Computed values

We ran PBE+D3 on a 2D sheet of tin ditelluride (two layers, parallel, Te over a deeper Te) and found that its workfunction is 4.7 eV.
When a sheet of TiSe2 (two layers, parallel, Se over a deeper Se) is calculated with optB88-vdW, the workfunction is 5.6 eV.
When a 2D sheet of VSSe (two layers, parallel, Se over V) is calculated with DFT-LDA (remark: doubtful), the workfunction is 5.7 eV.
When a 2D sheet of GeBiSbSe4 (two layers, turned 180°, Se over Bi) is calculated with DFT-LDA (remark: doubtful), the workfunction is 4.9 eV.
We ran DFT-LDA on a 2D sheet of Ge2SbScSe5 (two layers, turned 180°, Se over a deeper Se) (remark: doubtful) and found that its workfunction is 4.0 eV.
We ran DFT (PBE) on a 2D sheet of iron(II) bromide (two layers, parallel, Br over a deeper Br) and found that its workfunction is 5.1 eV.
We ran DFT (PBEsol) on a 2D sheet of tantalum disulfide (two layers, parallel, S over S) and found that its workfunction is 6.0 eV.
We ran PBE+D3(BJ) on a 2D sheet of GeSSe (two layers, turned 180°, Se over S) (remark: doubtful) and found that its workfunction is 5.9 eV.
We ran DFT-LDA on a 2D sheet of MoSTe (two layers, turned 180°, Te over S) (remark: doubtful) and found that its workfunction is 6.1 eV.
When a sheet of CrPI (two layers, turned 180°, P over a hollow) is calculated with rev-vdW-DF2 (remark: doubtful), the workfunction is 4.6 eV.
We ran PBE+D3(BJ) on a sheet of PtTe2 (two layers, parallel, Te over a deeper Te) and found that its workfunction is 4.3 eV.
When a 2D sheet of ScSbSe2Te (two layers, parallel, Te over a deeper Se) is calculated with PBE+D3(BJ) (remark: doubtful), the workfunction is 3.8 eV.
We ran DFT (PBEsol) on a sheet of B2CTe (two layers, turned 180°, B over B) (remark: doubtful) and found that its workfunction is 2.9 eV.
When a 2D sheet of niobium diselenide (two layers, turned 180°, Se over a hollow) is calculated with r2SCAN meta-GGA, the workfunction is 5.7 eV.
We ran PBEsol+D3 on a sheet of SbGaSe2Te (two layers, parallel, Se over Te) (remark: doubtful) and found that its workfunction is 4.1 eV.
We ran DFT (PBEsol) on a 2D sheet of HfSTe (two layers, turned 180°, Te over Te) (remark: doubtful) and found that its workfunction is 4.9 eV.
We ran PBE+D3(BJ) on a sheet of VS2 and found that its workfunction is 5.9 eV.
When a 2D sheet of indium(III) telluride (two layers, parallel, Te over Te) is calculated with DFT-LDA, the workfunction is 5.5 eV.
We ran rev-vdW-DF2 on a sheet of NbNI and found that its workfunction is 3.8 eV.
When a 2D sheet of carbon (two layers, parallel, C over a hollow) is calculated with MS2 (remark: doubtful), the workfunction is 4.1 eV.
We ran DFT-LDA on a 2D sheet of Pt2SeTe (two layers, parallel, Se over Te) (remark: doubtful) and found that its workfunction is 4.8 eV.
When a 2D sheet of Al2GeI2 (two layers, turned 180°, I over I) is calculated with PBE+D3(BJ), the workfunction is 4.5 eV.
We ran DFT-LDA on a 2D sheet of ZrSeTe (two layers, turned 180°, Se over Te) and found that its workfunction is 5.2 eV.
We ran rev-vdW-DF2 on a 2D sheet of GeSb2S4 (two layers, turned 180°, S over Sb) (remark: doubtful) and found that its workfunction is 4.9 eV.
When a sheet of InBiPBr (two layers, turned 180°, Bi over In) is calculated with r2SCAN+D3(BJ) (remark: doubtful), the workfunction is 5.1 eV.
When a sheet of NbSSe (two layers, parallel, Se over S) is calculated with DFT (PBE) (remark: doubtful), the workfunction is 5.8 eV.
When a 2D sheet of iron(II) iodide is calculated with r2SCAN meta-GGA, the workfunction is 5.0 eV.
When a 2D sheet of GeBi2SeTe3 (two layers, parallel, Se over Te) is calculated with DFT (PBEsol) (remark: doubtful), the workfunction is 3.9 eV.
When a sheet of NbOS (two layers, turned 180°, O over a hollow) is calculated with optB86b-vdW (remark: doubtful), the workfunction is 6.1 eV.
When a 2D sheet of GeBiSbS4 (two layers, parallel, S over Ge) is calculated with DFT (PBEsol) (remark: doubtful), the workfunction is 5.9 eV.
When a 2D sheet of SnSeTe (two layers, turned 180°, Te over Te) is calculated with DFT (PBE) (remark: doubtful), the workfunction is 5.5 eV.
We ran DFT-LDA on a 2D sheet of Ti2Te2P (two layers, parallel, Te over P) and found that its workfunction is 5.2 eV.